First-principles data

Ti4AuC2S (P-6m2, no. 187) by r2SCAN => mean Bader charge (Ti) 1.62 e, mean Bader charge (Au) -1.11 e, mean Bader charge (C) -2.04 e, mean Bader charge (S) -1.29 e